Simulation summary

Task: estimate the DFT (r2SCAN) result for a randomly mixed alloy of MoIr$_{0.233}$Rh$_{0.767}$ in No. 51.
Answer: average Mo–Ir nearest-neighbor distance 2.73 Å, average Mo–Rh nearest-neighbor distance 2.74 Å, ⟨d$_{NN}$(Ir–Ir)⟩ 2.76 Å, average Ir–Rh nearest-neighbor distance 2.76 Å and ⟨d$_{NN}$(Rh–Rh)⟩ 2.75 Å

Q: What does r²SCAN+rVV10 with HSE06 band edges give for As incorporated on the Se sublattice (As$_\text{Se}$) in trigonal AgScP$_2$Se$_6$ in No. 163 (at the chemical potential limit most favorable to the defect) (remark: further charges may be stable)?
A: The E$_f$(q = 0, E$_F$ = E$_{VBM}$) is 1.26 eV and the E$_f$(q = -1, E$_F$ = E$_{VBM}$) is 2.11 eV.

Task: estimate the r²SCAN+rVV10 result for the (10$\bar{1}$) facet of monoclinic BaSnSiSe$_4$ in No. 11 (top layer Sn, then Se, from the bulk band edges).
Answer: VBM depth below vacuum 4.96 eV

Q: What does r²SCAN with HSE06 band edges give for Mg on Li's site in Li4WO5 in P-1 (site 1a at 0 0 0) (remark: further charges may be stable)?
A: The (+/0) charge transition level above the VBM is 3.96 eV and the donor ionization energy (+/0) is 1.10 eV.